DFT results

hydrogen on oxygen's site in a stack of monoclinic HfO2(010) sandwiched between TiN(001) electrodes with 7.5 more oxygen atoms per nm², interface #1, 2.0 Å from the electrode's outermost atomic layer, first shell of 1 Hf and 1 Ti, 9.4×10¹³/cm²
functional: PBEsol
remark: one site in one model; the defect moves or rebonds away from this site
ΔN_Bader of the electrode due to the defect (positive for electrons gained): 1.51
Bader charge on H: 0.63 e